Computed values

At the PET-OMAD-S (machine-learned potential) level, the point defect V(As)⁰ in Sc3As2Te in P6_3/mmc (48-atom supercell, elemental reference states) shows a ΔEf of 3.9 eV.
According to HSE06 hybrid DFT, a (001) film of Au3Cu2 (thickness ≈ 13 Å, indexed as {111} in the underlying tetragonal cell) (remark: doubtful) has an electronic DOS in a window of about ±0.2 eV centered on the Fermi energy of 0.248 states/eV per atom.